1. wurtzite GaN (P6₃mc, hexagonal), Mn-on-Ga substitution, charge 0, spin 2, about C3v symmetry, nucleus: N with 1 Mn at 1.91 Å and 3 Ga at 1.97 to 1.98 Å, 1.91 Å from the atom with the most spin: r²SCAN on HSE06 geometries (remark: in a test radical the isotropic part was over 25% off the all-electron value) a_iso(¹⁴N) -2.75 MHz, dipolar hyperfine coupling T of ¹⁴N (A∥ = A_iso + 2T) -1.58 MHz
2. beta-Si3N4 (P63/m), Ge on N's site, charge +2, spin 1/2, on the N site with 3 Si at a mean 1.73 Å, about C1 symmetry, nucleus: N with 3 Si at 1.68 to 1.75 Å, 3.02 Å from the atom with the most spin: HSE06 (remark: this charge is never the stable one) a_iso(¹⁴N) 18.7 MHz, dipolar hyperfine coupling T of ¹⁴N (A∥ = A_iso + 2T) 5.19 MHz, ¹⁴N nuclear quadrupole coupling constant -1.68 MHz, EFG asymmetry (Vxx − Vyy)/Vzz 0.05, spin density integrated over the atom's Voronoi cell 0.095 electrons, s-orbital spin population in the atom's PAW sphere 0.007 electrons
3. w-AlN, Al antisite on the N site, charge -1, spin 1/2, about Cs symmetry, nucleus: N with 4 Al at 1.85 to 1.93 Å, 3.33 Å from the atom with the most spin, mean of 2 alike: HSE06 a_iso(¹⁴N) 3.49 MHz, dipolar hyperfine coupling T of ¹⁴N (A∥ = A_iso + 2T) 0.85 MHz, spin density integrated over the atom's Voronoi cell 0.014 electrons, s-orbital spin population in the atom's PAW sphere 0.001 electrons, p contribution to the site's PAW-sphere spin magnetisation 0.009 electrons
4. sinoite (Si₂N₂O), O vacancy defect complexed with an Al-on-Si substitution, charge 0, spin 1/2, about C1 symmetry, nucleus: N with 3 Si at 1.71 to 1.74 Å, 1.71 Å from the atom with the most spin, the 3rd highest in isotropic coupling's size of 3 such: PBEsol on HSE06 geometries (remark: this charge is never the stable one) a_iso(¹⁴N) 16.0 MHz, dipolar hyperfine coupling T of ¹⁴N (A∥ = A_iso + 2T) 3.69 MHz, ¹⁴N nuclear quadrupole coupling constant -1.90 MHz, spin density integrated over the atom's Voronoi cell 0.074 electrons